Calculated properties

We ran r²SCAN0 on Ba3 In4 O9 (R32) and found that its magnetic moment is 0.00 Bohr magnetons per atom.
We ran hybrid DFT (HSE06) on Ge7 O16 Zr1 (Immm) and found that its magnetic moment is 0.00 Bohr magnetons per atom.
When Ir1 P1 Se4 (P2/m) is calculated with r²SCAN+rVV10, the magnetic moment is 0.00 Bohr magnetons per atom.
When Ho2MgGeO6 (P21/c) is calculated with DFT (r2SCAN) (remark: 4f moments left out), the magnetic moment is 0.00 Bohr magnetons per atom.